Computed values

Calculations on a (001)-oriented surface of pyrite iridium oxide (4.9 Å film) with revPBE yield a density of states within about 0.2 eV of the Fermi level of 0.807 states/eV per atom. Calculations on bismuth-I with DFT-PBEsol (remark: doubtful) yield a density of states within about 0.2 eV of the Fermi level of 0.062 states/eV per atom. Calculations on hcp iron with DFT-PBEsol (remark: doubtful) yield a density of states within about 0.2 eV of the Fermi level of 1.273 states/eV per atom and a mean Fermi velocity of 3.596 10⁵ m/s. With DFT-PBE, we obtain for a (100)-oriented surface of TiW2 (Fmmm) (7.9 Å film) a density of states within about 0.2 eV of the Fermi level of 1.004 states/eV per atom. Calculations on the (11-20) surface of BaSi2 (P6/mmm) (12.3 Å film) with DFT-PBEsol yield a density of states within about 0.2 eV of the Fermi level of 0.380 states/eV per atom. Calculations on a film, in (101) orientation, of CoSn2 (cobalt distannide) (about 8 Å thick, with Bi for the outermost Sn) with DFT (LDA) yield a density of states within about 0.2 eV of the Fermi level of 0.833 states/eV per atom. With DFT-PBE, we obtain for a film, in (0001) orientation, of Ni2In3 (about 10 Å thick, with Au for the outermost In) a density of states within about 0.2 eV of the Fermi level of 0.539 states/eV per atom. Calculations on a (100)-oriented surface of Hf4CN (Cmmm) (3.8 Å film) with DFT-PBEsol yield a density of states within about 0.2 eV of the Fermi level of 0.920 states/eV per atom. When CoPd (phase not stated) is measured, the ordered moment is 2 μB (for Co, neutron diffraction). Calculations on CoPd (Pmmm) with DFT-PBEsol yield a density of states within about 0.2 eV of the Fermi level of 0.943 states/eV per atom, a spin polarisation near the Fermi level of -63.71 % and a largest spin moment on one atom of 1.893 μB. With PBE+D3(BJ), we obtain for HfTaS2Te2 (P2/m) a density of states within about 0.2 eV of the Fermi level of 0.479 states/eV per atom. Calculations on Co3Ag (I4/mmm) with DFT (r2SCAN) yield a density of states within about 0.2 eV of the Fermi level of 0.715 states/eV per atom, a mean Fermi velocity of 3.905 10⁵ m/s, a spin polarisation near the Fermi level of -65.82 % and a largest spin moment on one atom of 2.003 μB. Calculations on the (100) surface of Ag3Cd (Pnnm) (10.0 Å film) with DFT-PBEsol yield a density of states within about 0.2 eV of the Fermi level of 0.393 states/eV per atom. Calculations on CoAuAgGa (P4mm) with DFT-PBEsol (remark: doubtful) yield a density of states within about 0.2 eV of the Fermi level of 0.518 states/eV per atom. Calculations on ZrTi2N3 (Immm) with DFT-PBEsol yield a density of states within about 0.2 eV of the Fermi level of 0.410 states/eV per atom. Calculations on TiCrN2 (P4/mmm) with WC yield a density of states within about 0.2 eV of the Fermi level of 0.363 states/eV per atom, a mean Fermi velocity of 5.237 10⁵ m/s, a spin polarisation near the Fermi level of -9.03 % and a largest spin moment on one atom of 2.274 μB. With DFT (LDA), we obtain for Ge4Si3C (Cm) a density of states within about 0.2 eV of the Fermi level of 0.123 states/eV per atom. With PBE+D4, we obtain for a (110)-oriented surface of Li3Ag (Fm-3m) (9.1 Å film) (remark: doubtful) a density of states within about 0.2 eV of the Fermi level of 0.385 states/eV per atom. Calculations on a (001)-oriented surface of Co2P (dicobalt phosphide) (Pnma) (6.5 Å film) with DFT-PBEsol yield a density of states within about 0.2 eV of the Fermi level of 1.349 states/eV per atom. With DFT (r2SCAN), we obtain for the (010) surface of ThWB4 (Cmmm) (9.6 Å film) a density of states within about 0.2 eV of the Fermi level of 0.368 states/eV per atom. Calculations on the (100) surface of ZrCuSi2 (P4/nmm) (5.5 Å film) with WC yield a density of states within about 0.2 eV of the Fermi level of 0.525 states/eV per atom. With DFT-PBEsol, we obtain for a (010) film of NbWSi4 (about 12 Å thick ({001} on the underlying tetragonal axes)) a density of states within about 0.2 eV of the Fermi level of 0.456 states/eV per atom. With DFT-PBEsol, we obtain for a film, in (001) orientation, of Ni2GeSi (about 12 Å thick (on the ordered crystal's own axes), with Ti for the outermost Ge) a density of states within about 0.2 eV of the Fermi level of 0.663 states/eV per atom. With PBE+D3(BJ), we obtain for auricupride (AuCu3) a density of states within about 0.2 eV of the Fermi level of 0.274 states/eV per atom. Calculations on a (100)-oriented surface of Be3Ni (I4/mmm) (4.7 Å film) with DFT (r2SCAN) yield a density of states within about 0.2 eV of the Fermi level of 0.354 states/eV per atom. In the lab, Fe0.6Ni0.4 (alloy, Fm-3m) shows an ordered moment of 2.44 μB (polycrystal, for Fe, 298 K, disordered, neutron scattering). Calculations on Fe3Ni2 (R-3m) with DFT-PBE yield a density of states within about 0.2 eV of the Fermi level of 1.094 states/eV per atom, a spin polarisation near the Fermi level of -65.91 % and a largest spin moment on one atom of 2.649 μB. With DFT-PBEsol, we obtain for a (110)-oriented surface of ZrSi2 (zirconium disilicide) (Fddd) (6.6 Å film) a density of states within about 0.2 eV of the Fermi level of 0.584 states/eV per atom. Calculations on the (100) surface of C54 TiSi2 (Fddd) (4.8 Å film) with DFT (r2SCAN) yield a density of states within about 0.2 eV of the Fermi level of 0.560 states/eV per atom. Calculations on the (110) surface of CsCl-type LaZn (Pm-3m) (5.3 Å film) with DFT (r2SCAN) yield a density of states within about 0.2 eV of the Fermi level of 1.306 states/eV per atom. Calculations on a (110)-oriented surface of ScVMnCo (P4mm) (4.1 Å film) with AM05 (remark: doubtful) yield a density of states within about 0.2 eV of the Fermi level of 1.015 states/eV per atom. Calculations on a film, in (010) orientation, of IrPt (about 8 Å thick, with Ag for the outermost Ir) with DFT-PBEsol yield a density of states within about 0.2 eV of the Fermi level of 1.096 states/eV per atom. With DFT-PBE, we obtain for the (100) surface of Cu2Sb (P4/nmm) (6.1 Å film) a density of states within about 0.2 eV of the Fermi level of 0.626 states/eV per atom. With DFT-PBE, we obtain for a film, in (100) orientation, of HfZrSi2 (about 11 Å thick (on the ordered crystal's own axes)) a density of states within about 0.2 eV of the Fermi level of 0.531 states/eV per atom.